| Crystal | Symmetry | System | Functional | Remark | Minimum eigenvalue of the elastic dipole tensor P(q = +2), electron chemical potential at the VBM (positive for a defect that expands the host) [eV] | Intermediate principal value of the force dipole tensor (elastic dipole, positive for dilation of the crystal) in the +2 charge state, E_F at the valence band top [eV] | Most positive principal value of the elastic dipole tensor for charge state +2, Fermi level pinned at the VBM (positive for an expansive defect) [eV] |
|---|---|---|---|---|---|---|---|
| beta-Ga2O3 | C2/m, No. 12 | gallium–magnesium complex (Ga_i–Mg_Ga), most stable geometry for each charge state | r²SCAN | not checked against measurements | 4.7 | 11.7 | 21.1 |
| 4H-SiC | - | sulfur–phosphorus complex (S_C–P_Si), most stable geometry for each charge state | HSE | the pair may not be bound; not checked against measurements | 5.1 | 13.8 | 19.2 |